Simulation summary

* Sc2PtAuSiSb in R3m, No. 160: Meep, on r2SCAN with the gap of HSE06 WGP ER (λ = 365 nm) 38.8 dB, wire grid polarizer transmission (365 nm) 63 %
* BaMgSi in P4/nmm, No. 129: Meep, on r2SCAN WGP ER (λ = 365 nm) 34.3 dB, wire grid polarizer transmission (365 nm) 65 %
* Ag6PbSnGe6Si2P12 in Cm, No. 8, gap: HSE06, wavelength: 365, period: 100, width: 30, height: 120: Meep, on r2SCAN with the gap of HSE06 WGP ER (λ = 365 nm) 45.7 dB, wire grid polarizer transmission (365 nm) 65 %
* Hf4Ni4Ga2SbAs in Pm, No. 6: Meep, on r2SCAN WGP ER (λ = 365 nm) 28.7 dB, wire grid polarizer transmission (365 nm) 65 %
* W2ReC3 in P-62c, gap: HSE06, wavelength: 365, period: 100, width: 30, height: 150: Meep, on PBEsol WGP ER (λ = 365 nm) 54.8 dB, wire grid polarizer transmission (365 nm) 59 %
* RhVO4 in P2_1, No. 4, gap: HSE06, wavelength: 365, period: 100, width: 30, height: 150: Meep, on r2SCAN with the gap of HSE06 WGP ER (λ = 365 nm) 24.7 dB, wire grid polarizer transmission (365 nm) 66 %
* BaBeSi in P4/nmm, No. 129: Meep, on r2SCAN WGP ER (λ = 365 nm) 31.5 dB, wire grid polarizer transmission (365 nm) 65 %
* Ag2CuO4 in P-1, No. 2: Meep, on r2SCAN+U with the gap of HSE06 WGP ER (λ = 365 nm) 19.6 dB, wire grid polarizer transmission (365 nm) 69 %
* Ca4GeSi in Cmmm, No. 65: Meep, on r2SCAN WGP ER (λ = 365 nm) 13.4 dB, wire grid polarizer transmission (365 nm) 58 %
* RhIrSb2Se2 in P21: Meep, on r2SCAN with the gap of HSE06 WGP ER (λ = 365 nm) 56.0 dB, wire grid polarizer transmission (365 nm) 59 %
* Hf3TiNi4Ge4 in P-43m, No. 215, gap: HSE06, wavelength: 365, period: 100, width: 30, height: 130: Meep, on r2SCAN with the gap of HSE06 WGP ER (λ = 365 nm) 52.7 dB, wire grid polarizer transmission (365 nm) 63 %
* PaOs3B in P-6m2, No. 187: Meep, on r2SCAN+rVV10 WGP ER (λ = 365 nm) 37.3 dB, wire grid polarizer transmission (365 nm) 65 %
* Zr2CoNiGeSb in R3m: Meep, on r2SCAN with the gap of HSE06 WGP ER (λ = 365 nm) 52.4 dB, wire grid polarizer transmission (365 nm) 55 %
* FeCo4RuBe24Al4Si2 in P3m1, No. 156: Meep, on r2SCAN with the gap of HSE06 WGP ER (λ = 365 nm) 61.7 dB, wire grid polarizer transmission (365 nm) 57 %
* Hf2Pt2InSb in P-4m2, No. 115, gap: HSE06, wavelength: 365, period: 100, width: 30, height: 150: Meep, on PBEsol with the gap of HSE06 WGP ER (λ = 365 nm) 46.2 dB, wire grid polarizer transmission (365 nm) 61 %
* Mo4Al3Ge5 in P3_212, No. 153: Meep, on r2SCAN WGP ER (λ = 365 nm) 54.1 dB
* Ru4Nb10O7 in P4/mmm, No. 123: Meep, on r2SCAN WGP ER (λ = 365 nm) 34.6 dB, wire grid polarizer transmission (365 nm) 65 %
* MgHfPt2Sb2 in I-42d, No. 122: Meep, on r2SCAN WGP ER (λ = 365 nm) 40.3 dB, wire grid polarizer transmission (365 nm) 62 %
* SrOsRhP2 in I-4m2: Meep, on r2SCAN WGP ER (λ = 365 nm) 21.9 dB, wire grid polarizer transmission (365 nm) 65 %
* Ba4Pd3Si20 in Pm-3n, No. 223: Meep, on r2SCAN WGP ER (λ = 365 nm) 40.6 dB, wire grid polarizer transmission (365 nm) 63 %
* Cd4Te3Se in Pmm2, No. 25: Meep, on r2SCAN+rVV10 with the gap of HSE06 WGP ER (λ = 365 nm) 14.0 dB, wire grid polarizer transmission (365 nm) 76 %
* Mg5Ag2Sb4 in I-4, No. 82: Meep, on r2SCAN with the gap of HSE06 WGP ER (λ = 365 nm) 55.0 dB, wire grid polarizer transmission (365 nm) 56 %
* CoVO4 in I4_1md, No. 109, gap: G0W0, wavelength: 365, period: 100, width: 30, height: 150: Meep, on r2SCAN+U with the gap of G₀W₀@r2SCAN WGP ER (λ = 365 nm) 19.2 dB, wire grid polarizer transmission (365 nm) 68 %
* Ta3Nb3V2Ir8Ge8 in P-4, No. 81, gap: own, wavelength: 365, period: 100, width: 30, height: 150: Meep, on r2SCAN WGP ER (λ = 365 nm) 47.3 dB, wire grid polarizer transmission (365 nm) 61 %